Simulation summary

α-quartz SiO2(10-10) with 7.6 × 10¹⁴ vicinal silanols cm⁻², etch step (*O)2SiF2 + HF(g) + HF(g) → (*O)SiF3 + *OH + HF(g) (HF breaking the Si-O back bond, with a second HF as the proton's relay; once the site has reacted with 1 HF), A_cell = 1.31 nm²
functional: HSE06-D3(BJ)//r2SCAN+rVV10 with a CCSD(T) cluster correction
remark: not checked against measurements
co-adsorption energy of both molecules before reaction (negative if bound): -1.18 eV
reaction energy (from the separated reactants to the separated products): 0.11 eV
reaction energy (from the separated reactants to the adsorbed products, before desorption): -0.12 eV

(10-10) face of beta-Si3N4 carrying 4.5 NH2 and 4.5 NH groups per square nanometer, etch step (*N)2SiF2 + HF(g) + H2O(g) → (*N)SiF3 + *NH + H2O(g) (HF breaking the Si-N back bond, with H2O as the proton's relay; once the site has reacted with 1 HF), A_cell = 1.32 nm²
functional: rev-vdW-DF2//r2SCAN+rVV10
remark: not checked against measurements
co-adsorption energy of both molecules before reaction (negative if bound): -1.44 eV
reaction energy (from the separated reactants to the separated products): -0.95 eV
reaction energy (from the separated reactants to the adsorbed products, before desorption): -1.54 eV
desorption energy of the gaseous product: 0.59 eV

Si(110) with a monolayer of H (one on each outermost Si atom), etch step (*Si)(*SiH)Si(OH)2 + H2O(g) + NH3(g) → (*Si)Si(OH)3 + *SiH2 + NH3(g) (H2O breaking the Si-Si chain bond, with NH3 as the proton's relay; once the site has reacted with 1 H2O), A_cell = 1.25 nm²
functional: HSE06-D3(BJ)//r2SCAN+rVV10
remark: not checked against measurements
co-adsorption energy of both molecules before reaction (negative if bound): -0.97 eV